Within r²SCAN+DMFT at 600 K with no U on the anions and a fixed double counting, Li2Ba3Fe4As6 (space group Immm, #71) (remark: as a metal, which may be false) is found to have a visible light transmittance of a 10 nm metal film (DMFT) of 49 %, an E_g from paramagnetic DMFT optics of 0.0 eV, a conductivity spectral weight from 0 to 0.5 eV in DMFT, normalised to its band-theory value of 79 %, an α_DMFT(λ = 5000 nm) of 18.6 per μm, a reflectivity at 5000 nm (DMFT) of 76 % and a DMFT solar absorptance of a flat surface of 58 %.

SrLa3Mn4Sn4 (space group Pm, #6) was studied in r²SCAN+DMFT at 600 K with a fixed double counting, where its visible light transmittance of a 10 nm metal film (DMFT) equals 32 %, its E_g from paramagnetic DMFT optics equals 0.0 eV, its conductivity spectral weight from 0 to 0.5 eV in DMFT, normalised to its band-theory value equals 51 %, its α_DMFT(λ = 5000 nm) equals 15.9 per μm, its reflectivity at 5000 nm (DMFT) equals 73 % and its DMFT solar absorptance of a flat surface equals 53 %.

Fe2Pt3 (space group Fdd2) was studied in r²SCAN+DMFT at 600 K with a fixed double counting, where its visible light transmittance of a 10 nm metal film (DMFT) equals 17 %, its E_g from paramagnetic DMFT optics equals 0.0 eV, its conductivity spectral weight from 0 to 0.5 eV in DMFT, normalised to its band-theory value equals 61 %, its α_DMFT(λ = 5000 nm) equals 31.0 per μm, its reflectivity at 5000 nm (DMFT) equals 85 % and its DMFT solar absorptance of a flat surface equals 31 %.

Within r²SCAN+DMFT at 600 K with a fixed double counting, ErMn4Fe2Sn6 (space group Cmm2, #35) (remark: 4f levels left out) is found to have a visible light transmittance of a 10 nm metal film (DMFT) of 20 %, an E_g from paramagnetic DMFT optics of 0.0 eV, a conductivity spectral weight from 0 to 0.5 eV in DMFT, normalised to its band-theory value of 63 %, an α_DMFT(λ = 5000 nm) of 19.8 per μm, a reflectivity at 5000 nm (DMFT) of 78 % and a DMFT solar absorptance of a flat surface of 44 %.